## La2HfN2S2 (I4/mmm, no. 139)
HSE06 + SOC results
undoped Seebeck coefficient (a, 900 K): -49 μV/K
undoped Seebeck coefficient (c, 900 K): -829 μV/K

## bismuth aluminum oxide (BiAlO4) (Cmmm, no. 65)
r2SCAN results
static dielectric constant: 14.2

## zinc tellurite (Pbca, no. 61)
r2SCAN results
mean on site force constant (Zn): 151 N/m
mean on site force constant (Te): 483 N/m
mean on site force constant (O): 213 N/m

## Ni3MnS4 (P-43m)
r2SCAN results
mean on site force constant (Ni): 141 N/m
mean on site force constant (Mn): 317 N/m
mean on site force constant (S): 165 N/m

## GeSbS (Pnna, no. 52), at 300 K
r2SCAN+rVV10 results
cubic forces at classical thermal displacements percent of harmonic: 16
four phonon percent of heat carrying phonons scattering: 12
tunnelling percent of conductivity: 3

## RhGeTe3 (R-3), at 300 K
r2SCAN+rVV10 results
cubic forces at classical thermal displacements percent of harmonic: 16
four phonon percent of heat carrying phonons scattering: 6
tunnelling percent of conductivity: 1

## copper iron fluoride (Cu2FeF6) (P21/c, no. 14)
r2SCAN+U results
mean phonon frequency (Cu): 198 cm-1
mean phonon frequency (Fe): 221 cm-1
mean phonon frequency (F): 279 cm-1

## nordenskiöldine (CaSn(BO3)2)
r2SCAN results
electron Frohlich coupling: 2.66
electron polaron binding: 181 meV
electron polaron mass: 1.2 m_e
hole Frohlich coupling: 6.19
mean longitudinal polar phonon: 66 meV

## BiMg2O2(PO4) (Cmcm, no. 63), negative charge carriers (e⁻)
HSE06 + SOC results
Seebeck coefficient at 900 K (doping 1e+18 per cm³): -700 μV/K
Seebeck coefficient at 900 K (doping 1e+19 per cm³): -502 μV/K
Seebeck coefficient at 900 K (doping 1e+20 per cm³): -303 μV/K
Seebeck coefficient at 900 K (doping 1e+21 per cm³): -106 μV/K

## BaMn(SO4)2 (R-3)
r2SCAN+U results
vibrational free energy (50 K): 87 meV/atom
vibrational free energy (100 K): 85 meV/atom
vibrational free energy (200 K): 75 meV/atom
vibrational free energy (298 K): 57 meV/atom
vibrational free energy (600 K): -27 meV/atom
vibrational free energy (1000 K): -191 meV/atom

## Ag2HgGeTeSe3 (Cm, no. 8)
r2SCAN+rVV10 results
mean phonon frequency (Ag): 75 cm-1
mean phonon frequency (Hg): 53 cm-1
mean phonon frequency (Ge): 187 cm-1
mean phonon frequency (Te): 109 cm-1
mean phonon frequency (Se): 145 cm-1

## NaScP2S6 (Fdd2, no. 43)
r2SCAN results
elastic constant (C11): 15.4 GPa
elastic constant (C12): 11.1 GPa
elastic constant (C13): 11.3 GPa
elastic constant (C22): 26.9 GPa
elastic constant (C23): 15.0 GPa
elastic constant (C33): 62.7 GPa

## Sr2OI2 (Ibam), at 300 K
r2SCAN+rVV10 results
lattice thermal conductivity: 0.97 W/(m K)
isotopically pure lattice thermal conductivity: 0.97 W/(m K)
lattice thermal conductivity in 100 nm grains: 0.87 W/(m K)
lattice thermal diffusivity: 0.78 mm²/s
isochoric heat capacity: 1.25 MJ/(m³ K)
heat capacity weighted anharmonic linewidth percent of frequency: 4.2

## magnesium mercury sulfide (Mg4HgS5) (R3m, no. 160)
r2SCAN results
remark: signs depend on the cell's orientation
Pockels coefficient (r22): -4.76 pm/V
Pockels coefficient (r51): -2.11 pm/V
Pockels coefficient (r13): -1.60 pm/V
Pockels coefficient (r33): 0.42 pm/V

## Sc2Te3 (Fddd)
HSE06 + SOC results
undoped Seebeck coefficient (a, 300 K): 26 μV/K
undoped Seebeck coefficient (a, 600 K): -4 μV/K
undoped Seebeck coefficient (a, 900 K): -12 μV/K
undoped Seebeck coefficient (b, 300 K): 52 μV/K
undoped Seebeck coefficient (b, 600 K): 18 μV/K
undoped Seebeck coefficient (b, 900 K): 7 μV/K

## lanthanum zirconium selenide (La2ZrSe5) (Pnma, no. 62), at 600 K
r2SCAN+rVV10 results
frequency below which heat is carried (50%): 42 cm-1
frequency below which heat is carried (90%): 122 cm-1